V$_{K}^{0}$ in RbKNaSb in F$\bar{4}$3m, cubic (32-atom host supercell) was studied in r2SCAN0 (remark: doubtful), where its net spin magnetic moment per cell equals 1 μ_B. Within HSE12s, Vac$_{V}^{0}$ in KVCl$_6$ in F$\bar{4}$3m, cubic (32-atom host supercell) is found to have a net spin magnetic moment per cell of 1 μ_B and a largest local magnetic moment (spin contribution) of 1.028 μ_B. Br$_{S}$ (8-fold site) in Rb$_6$HgS$_4$ in P6$_3$mc, hexagonal (1/16 substitution) was studied in r2SCAN+rVV10 (remark: doubtful: the moment doesn't fit the electron count, so bands are partly filled on this k-mesh), where its net spin magnetic moment per cell equals 0.556 μ_B and its largest local magnetic moment (spin contribution) equals 0.016 μ_B. N$_{i}^{0}$ in zincblende GaN in F$\bar{4}$3m, cubic (32-atom host supercell) was studied in GGA-PBEsol, where its net spin magnetic moment per cell equals 1.073 μ_B and its largest local magnetic moment (spin contribution) equals 0.204 μ_B. Within GGA-PBEsol, P$_{S}$ (site 2 of 2) in ZnIn$_2$S$_2$Se$_2$ in P1, triclinic (1/10 substitution) is found to have a net spin magnetic moment per cell of 1 μ_B and a largest local magnetic moment (spin contribution) of 0.366 μ_B. Within HSE, a neutral Y vacancy in Y3Fe4Ga4 in I-42m (33-atom cell) (remark: doubtful: the cells may differ in a second way, such as a distortion that only some of them made, so their differences needn't come from the stated change) is found to have a net spin magnetic moment per cell of 30.7 μ_B and a largest local magnetic moment (spin contribution) of 2.947 μ_B. Co$_{Sn}$ in Sr2PbO4-type Cd$_2$SnO$_4$ (1/4 substitution) was studied in GAM, where its net spin magnetic moment per cell equals 0.999 μ_B and its largest local magnetic moment (spin contribution) equals 0.851 μ_B. Within DFT-LDA, B$_{Ge}$ in rutile GeO$_2$ in P4$_2$/mnm, tetragonal (12.5% B-doped) (remark: doubtful: the moment doesn't fit the electron count, so bands are partly filled on this k-mesh) is found to have a net spin magnetic moment per cell of 0.655 μ_B and a largest local magnetic moment (spin contribution) of 0.198 μ_B. Within WC, Pb substituting for In (site 1 of 3) in In7Te10 in R32 (1 in 14) (remark: doubtful) is found to have a net spin magnetic moment per cell of 0.185 μ_B and a largest local magnetic moment (spin contribution) of 0.023 μ_B. Ca$_{Mg}$ in MgSc$_2$MnO$_6$ in R$\bar{3}$, rhombohedral (1/4 substitution) was studied in SOGGA, where its net spin magnetic moment per cell equals 12 μ_B and its largest local magnetic moment (spin contribution) equals 2.711 μ_B. Nb substituting for Hf (site 1 of 2) in Pb3Hf2TiO9 in P3m1 (1 in 4) was studied in LDA+U (remark: doubtful: the moment doesn't fit the electron count, so bands are partly filled on this k-mesh), where its net spin magnetic moment per cell equals 0.509 μ_B and its largest local magnetic moment (spin contribution) equals 0.274 μ_B. V$_{In}^{0}$ (site 2 of 4) in In$_4$Al$_2$P$_5$As in Cm, monoclinic (48-atom host supercell) was studied in AM05 (remark: doubtful: the moment doesn't fit the electron count, so bands are partly filled on this k-mesh), where its net spin magnetic moment per cell equals 2.703 μ_B and its largest local magnetic moment (spin contribution) equals 0.257 μ_B.